Computed values

amorphous In-Ga-Zn oxide (In:Ga:Zn = 3:2:1), In atom (bonded to 6 O; 2.74 Å from the defect) at interstitial H (charge -1; as a hydroxyl; nearest metals Ga at 2.4 Å, Ga at 2.5 Å, Zn at 2.5 Å, In at 2.7 Å and In at 2.7 Å) by DFT (r2SCAN) (remark: not checked against measurements; a learned potential made the glass; it may ionize in a larger cell; metals trap two of the electrons, and in HSE06 such forms are almost never as stable as charge +1; without the cell's charged background, about 0.2 eV higher per unit of positive charge; with the core hole its sign may differ) → initial-state In 1s binding-energy shift (relative to its element's mean in the defect-free film) -0.06 eV, initial-state In 1s binding-energy shift (relative to the same atom without the defect) 0.04 eV
amorphous oxide of In and Ga in the atomic ratio 3:1, In atom (bonded to 5 O; to 6 O without the defect; 2.29 Å from the defect) at an O vacancy (charge +2; the missing O was bonded to 3 In; nearest metals In at 2.2 Å, In at 2.3 Å, In at 2.4 Å, Ga at 3.6 Å and Ga at 3.8 Å) by DFT (r2SCAN) (remark: not checked against measurements; a learned potential made the glass; includes a lasting rearrangement of the glass; without the cell's charged background, about 0.2 eV higher per unit of positive charge; with the core hole its sign may differ) → initial-state In 1s binding-energy shift (relative to its element's mean in the defect-free film) 0.78 eV, initial-state In 1s binding-energy shift (relative to the same atom without the defect) 0.44 eV
amorphous indium gallium zinc oxide with an atomic ratio of In:Ga:Zn = 10:1:1, In atom (bonded to 6 O; 2.95 Å from the defect) at interstitial H (charge +1; as a hydroxyl; nearest metals In at 2.8 Å, In at 2.9 Å, In at 2.9 Å, In at 3.0 Å and In at 3.0 Å) by DFT (r2SCAN) (remark: not checked against measurements; a learned potential made the glass; includes a lasting rearrangement of the glass; without the cell's charged background, about 0.2 eV higher per unit of positive charge; with the core hole its sign may differ) → initial-state In 1s binding-energy shift (relative to its element's mean in the defect-free film) -0.03 eV, initial-state In 1s binding-energy shift (relative to the same atom without the defect) 0.12 eV
amorphous oxide of In and Ga in the atomic ratio 2:1, In atom (bonded to 7 O; 3.92 Å from the defect) at interstitial H (charge -1; as H on metal; nearest metals In at 1.8 Å, In at 1.9 Å, In at 2.9 Å, In at 3.0 Å and Ga at 3.7 Å) by DFT (r2SCAN) (remark: not checked against measurements; a learned potential made the glass; usually not the lowest form at this charge; without the cell's charged background, about 0.2 eV higher per unit of positive charge; with the core hole its sign may differ) → initial-state In 1s binding-energy shift (relative to its element's mean in the defect-free film) 0.24 eV, initial-state In 1s binding-energy shift (relative to the same atom without the defect) 0.02 eV